Calculations on cubic Fe2Pd(210) [Fd-3m, no. 227] with r2SCAN yield an E_vac − EF of 4.17 eV. Calculations on tetragonal CaGdCo4As4(001) [P4/mmm, no. 123] with r2SCAN yield an E_vac − EF of 2.00 eV.